compound, symmetry, method, bulk modulus [GPa]
C15 ThIr2, -, DFT-r2SCAN, 216
LuHfIr2, "P4/mmm, #123", DFT-r2SCAN, 177
barium zinc oxysulfide (BaZnOS), "Cmcm, #63", r²SCAN+rVV10, 71
MnGaSi, I4/mmm, DFT-r2SCAN, 153
ZrOsGe, "P-62m, #189", DFT-r2SCAN, 213
Ho4In3, "I4/mmm, #139", r²SCAN+rVV10, 62
Nb5Re, "Cmmm, #65", DFT-r2SCAN, 205
Ca3Al2O6, R-3, DFT-r2SCAN, 113